optB88-vdW//r2SCAN+rVV10 predicts that the reaction HfCl4 → HfCl3* + Cl* on a-Al₂O₃ with 7.2 F/nm² (in-plane cell area 1.11 nm²) (remark: r2SCAN+rVV10 missed its lab check on barriers; an unconfirmed saddle; includes a rearrangement of the surface; one patch of a glass that a learned potential made; the slab has a lower form) has an activation barrier (from the adsorbed state) of 0.20 eV.